Computed values

According to r2SCAN+SOC, Co5Ni6Pt in Cmmm has a MCA constant of 1.29 MJ/m³, a magnetocrystalline anisotropy (MCA) of 0.098 meV per magnetic atom, a magnetocrystalline anisotropy field μ₀H_A of 2.6 T, a magnetic hardness parameter κ of 1.00 and an upper limit of the energy product of 323 kJ/m³.
According to DFT (r2SCAN), Rb2BiMoO4(PO4) in Ibca (at 300 K) has a median heat-carrier MFP of 2.1 nm and a median τ of heat-carrying phonons of 1.7 ps.